Simulation summary

CHGNet 0.3.0 (machine-learned potential) gives MnCoPd3Ni3 (P-4m2, no. 115) ((001)-plane biaxial strain: -3%, cell clamped out of plane) an E(ε) − E(0) of 24.84 meV atom⁻¹ and a mean in-plane normal stress in the tension-positive convention of -11.53 GPa.
DFT (PBEsol) gives AuSn2 (I4/mmm) (-3.6% biaxial strain in the (001) plane) an E(ε) − E(0) of 18.18 meV atom⁻¹ and a mean in-plane normal stress in the tension-positive convention of -3.161 GPa.
PET-MAD-S 1.6 (machine-learned potential) gives α-quartz SiO2 (P3221) (+2.4% biaxial strain in the (10-10) plane) an E(ε) − E(0) of 4.824 meV atom⁻¹ and a mean in-plane normal stress in the tension-positive convention of 2.441 GPa.
DFT (PBE) predicts that Zr2SnSiO8 (I-4m2) (+2% biaxial strain in the (001) plane) has an E(ε) − E(0) of 8.413 meV atom⁻¹ and a mean in-plane normal stress in the tension-positive convention of 5.444 GPa.